DFT results

We ran r2SCAN meta-GGA on tetragonal V4Cr3Ir [P4/mmm, tetragonal] and found that its permittivity at 633 nm (ε1) is 16 and its permittivity at 633 nm (ε2) is 31.
When Mg6RhSb2 [P-62m] is calculated with r2SCAN meta-GGA, the permittivity at 633 nm (ε1) is -0.40 and the permittivity at 633 nm (ε2) is 15.
When hexagonal BaAu6Sb4 [P-6, hexagonal] is calculated with r2SCAN meta-GGA, the permittivity at 633 nm (ε1) is -3.9 and the permittivity at 633 nm (ε2) is 22.
When rhombohedral Pd2PtAu [R-3m, rhombohedral] is calculated with r2SCAN meta-GGA, the permittivity at 633 nm (ε1) is -15 and the permittivity at 633 nm (ε2) is 20.
We ran r2SCAN meta-GGA on hexagonal Mg3PtAu2Ga3 [P-62m, hexagonal] and found that its permittivity at 633 nm (ε1) is -19 and its permittivity at 633 nm (ε2) is 18.
When tetragonal Y5InSe4 [I4/m, tetragonal] is calculated with r2SCAN+rVV10, the permittivity at 633 nm (ε1) is 0.65 and the permittivity at 633 nm (ε2) is 10.
When tetragonal PdAu6Zn [I4/mmm, tetragonal] is calculated with r2SCAN meta-GGA, the permittivity at 633 nm (ε1) is -7.1 and the permittivity at 633 nm (ε2) is 10.
We ran r2SCAN meta-GGA on orthorhombic La6IrPd5 [Immm, orthorhombic] and found that its permittivity at 633 nm (ε1) is 4.0 and its permittivity at 633 nm (ε2) is 18.
When tetragonal WIrZn [P4/nmm, tetragonal] is calculated with r2SCAN meta-GGA, the permittivity at 633 nm (ε1) is 12 and the permittivity at 633 nm (ε2) is 27.
When tetragonal Pd4Pt4Sb [I4/mmm, tetragonal] is calculated with r2SCAN meta-GGA, the permittivity at 633 nm (ε1) is -13 and the permittivity at 633 nm (ε2) is 24.
When tetragonal Ba5PdAu4 [P4/mmm, tetragonal] is calculated with r2SCAN meta-GGA, the permittivity at 633 nm (ε1) is 0.57 and the permittivity at 633 nm (ε2) is 9.7.
When tetragonal Nb2VPd [P4/mmm, tetragonal] is calculated with r2SCAN meta-GGA, the permittivity at 633 nm (ε1) is -5.6 and the permittivity at 633 nm (ε2) is 36.
We ran r2SCAN meta-GGA on monoclinic CuAu2ZnGa [P21/m, monoclinic] and found that its permittivity at 633 nm (ε1) is -18 and its permittivity at 633 nm (ε2) is 21.
When orthorhombic SrLaAu10 [Pmmm, orthorhombic] is calculated with r2SCAN meta-GGA, the permittivity at 633 nm (ε1) is -7.8 and the permittivity at 633 nm (ε2) is 11.
We ran r2SCAN meta-GGA on rhombohedral SrPd2CuGa4 [R-3m, rhombohedral] and found that its permittivity at 633 nm (ε1) is -7.4 and its permittivity at 633 nm (ε2) is 16.
We ran r2SCAN meta-GGA on tetragonal PdAu4Zn5 [P4/mmm, tetragonal] and found that its permittivity at 633 nm (ε1) is -13 and its permittivity at 633 nm (ε2) is 5.3.
When monoclinic Y4PNSe2 [P2/m, monoclinic] is calculated with r2SCAN meta-GGA, the permittivity at 633 nm (ε1) is 1.8 and the permittivity at 633 nm (ε2) is 3.5.
We ran r2SCAN meta-GGA on SrPdAl3 [Cmcm] and found that its permittivity at 633 nm (ε1) is -7.5 and its permittivity at 633 nm (ε2) is 17.
We ran r2SCAN meta-GGA on orthorhombic Sr2NiSn3 [Fmmm, orthorhombic] and found that its permittivity at 633 nm (ε1) is 3.0 and its permittivity at 633 nm (ε2) is 13.
When Sc3Ru2Zn [P-3m1] is calculated with r2SCAN meta-GGA, the permittivity at 633 nm (ε1) is 0.18 and the permittivity at 633 nm (ε2) is 15.
We ran r2SCAN meta-GGA on orthorhombic MgPtZn3 [Cmcm, orthorhombic] and found that its permittivity at 633 nm (ε1) is -15 and its permittivity at 633 nm (ε2) is 18.
When Ni3CuGe [Cmcm] is calculated with r2SCAN meta-GGA, the permittivity at 633 nm (ε1) is -5.5 and the permittivity at 633 nm (ε2) is 16.
We ran r2SCAN meta-GGA on Pd4Se [P-421c] and found that its permittivity at 633 nm (ε1) is -1.6 and its permittivity at 633 nm (ε2) is 17.
We ran r2SCAN meta-GGA on tetragonal Rh5CuZn2B2 [P4/mbm, tetragonal] and found that its permittivity at 633 nm (ε1) is -2.1 and its permittivity at 633 nm (ε2) is 17.